DFT results

[r2SCAN] LiCaMgSiN₃ (space group C2/m), (112̄) surface plane, Li-terminated, with MgSiN beneath: empty surface states below conduction bottom = 1.33 eV, tensile surface stress averaged over directions = 1.4 N/m
[r²SCAN+rVV10] CdBe₄Te₅ (space group I4̄m2), (1110) surface plane, Te-terminated, with CdBe₄Te₃ beneath: empty surface states below conduction bottom = 0.23 eV, tensile surface stress averaged over directions = 0.4 N/m
[r²SCAN+rVV10] C₂H₈Br₃CuNO (space group P1̄), (001) surface plane, Br-terminated, with H and Cu beneath: empty surface states below conduction bottom = 0.15 eV, tensile surface stress averaged over directions = 0.1 N/m
[r2SCAN] Ba₃LaIrO₆ (space group R3̄c), (101̄1) surface plane, terminated by a half-occupied layer of Ir, with O beneath: empty surface states below conduction bottom = 1.78 eV, tensile surface stress averaged over directions = -0.7 N/m
[r2SCAN] ZnSnAsP (space group I212121), (011) surface, ending in half a plane of As over Zn: empty surface states below conduction bottom = 0.12 eV, tensile surface stress averaged over directions = 1.5 N/m
[r²SCAN+rVV10] suredaite (PbSnS₃), (100) surface plane, Pb-terminated, with S (out of SnS), S, Sn (out of SnS), S, Pb and S beneath: empty surface states below conduction bottom = 0.21 eV, tensile surface stress averaged over directions = 0.4 N/m
[r²SCAN+U] FeAuF₆ (space group R3̄), (112̄0) surface plane, F-terminated, with F and F beneath: empty surface states below conduction bottom = 0.28 eV, tensile surface stress averaged over directions = 0.5 N/m
[r2SCAN] tetragonal scheelite BiVO4 (space group I41/a), (112) surface, ending in O over O: empty surface states below conduction bottom = 0.14 eV, tensile surface stress averaged over directions = 0.1 N/m